[r²SCAN+U] Cu3CdTc4O12 (space group Im-3): density = 6.99 g/cm³, energy above competing phases = 6 meV/atom
[DFT (r2SCAN)] B2 ScAl (space group Pm-3m, no. 221): density = 3.12 g/cm³, cohesive energy = 4.28 eV/atom, states at Fermi level = 0.36 per eV per atom
[DFT (r2SCAN)] LiLa3Rh8 (space group R3m, no. 160): density = 9.55 g/cm³, energy above competing phases = 15 meV/atom, cohesive energy = 5.31 eV/atom, states at Fermi level = 0.70 per eV per atom
[DFT (r2SCAN)] Cs2LiAlF6 (space group Fm-3m, no. 225): density = 4.50 g/cm³, energy above competing phases = 77 meV/atom, cohesive energy = 4.56 eV/atom
[DFT (r2SCAN)] TiFeRhSn (space group F-43m, no. 216): density = 8.98 g/cm³, energy above competing phases = 45 meV/atom, cohesive energy = 4.99 eV/atom, states at Fermi level = 0.34 per eV per atom
[DFT (r2SCAN)] SrCaSn4 (space group P-3m1, no. 164): density = 5.25 g/cm³, energy above competing phases = 39 meV/atom, cohesive energy = 3.36 eV/atom, states at Fermi level = 0.10 per eV per atom
[r²SCAN+U] CaTiP2O6 (space group P1, no. 1): density = 3.02 g/cm³, energy above competing phases = 223 meV/atom
[DFT (r2SCAN)] CaBi2SiO6 (space group P21/m, no. 11): density = 6.91 g/cm³, energy above competing phases = 21 meV/atom, cohesive energy = 5.10 eV/atom
[DFT (r2SCAN)] GeSe3S (space group Ama2): density = 3.79 g/cm³, energy above competing phases = 34 meV/atom, cohesive energy = 3.07 eV/atom
[r²SCAN+rVV10] ScVMoO7 (space group P-1, no. 2): density = 3.34 g/cm³, energy above competing phases = 24 meV/atom, cohesive energy = 6.23 eV/atom
[r²SCAN+rVV10] In2Ge2S3 (space group P3m1, no. 156): density = 4.72 g/cm³, cohesive energy = 3.75 eV/atom
[DFT (r2SCAN)] AuGaHfO3 (space group Pbca, no. 61): density = 10.75 g/cm³, energy above competing phases = 86 meV/atom, cohesive energy = 5.95 eV/atom, states at Fermi level = 0.04 per eV per atom
[DFT (r2SCAN)] SrAg3GaSe4 (space group P42/mmc): density = 6.11 g/cm³, energy above competing phases = 251 meV/atom, cohesive energy = 3.16 eV/atom, states at Fermi level = 0.26 per eV per atom
[r²SCAN+rVV10] AlSn3Sb3 (space group P-3m1): density = 5.39 g/cm³, energy above competing phases = 111 meV/atom, cohesive energy = 3.18 eV/atom, states at Fermi level = 0.22 per eV per atom
[r²SCAN+rVV10] La2V5Sb3 (space group Amm2, no. 38): density = 6.51 g/cm³, energy above competing phases = 202 meV/atom, cohesive energy = 4.68 eV/atom, states at Fermi level = 0.61 per eV per atom
[r²SCAN+U] LiMgTiSbO6 (space group R3, no. 146): density = 4.61 g/cm³, energy above competing phases = 25 meV/atom
[r²SCAN+rVV10] OsSbTe (space group Pbca, no. 61): density = 11.04 g/cm³, energy above competing phases = 41 meV/atom, cohesive energy = 4.73 eV/atom [expt.: OsSbTe (arsenopyrite type, P21/c): density 10.96 g/cm³ (298 K, X-ray density)]
[DFT (r2SCAN)] BaCo2SnN2 (space group Pmmn, no. 59): density = 5.73 g/cm³, energy above competing phases = 259 meV/atom, cohesive energy = 4.14 eV/atom, states at Fermi level = 0.08 per eV per atom
[r²SCAN+rVV10] Cu3BO3 (space group R32): density = 5.88 g/cm³, cohesive energy = 4.95 eV/atom, states at Fermi level = 0.341 per eV per atom
[r²SCAN+U] FeZrO4 (space group Pc, no. 7): density = 4.99 g/cm³, energy above competing phases = 85 meV/atom
[r²SCAN+rVV10] Na2Cd3S6 (space group P-4m2, no. 115): density = 3.56 g/cm³, energy above competing phases = 135 meV/atom, cohesive energy = 2.92 eV/atom
[DFT (r2SCAN)] Mn5Al2Si3 (space group P21, no. 4): density = 5.40 g/cm³, energy above competing phases = 72 meV/atom, cohesive energy = 4.01 eV/atom, states at Fermi level = 0.37 per eV per atom
[r²SCAN+U] ZnNi2GeO5 (space group Imma): density = 6.19 g/cm³, energy above competing phases = 39 meV/atom
[r²SCAN+U] Mn2Au2O5 (space group P2/c, no. 13): density = 8.62 g/cm³, energy above competing phases = 39 meV/atom, states at Fermi level = 0.13 per eV per atom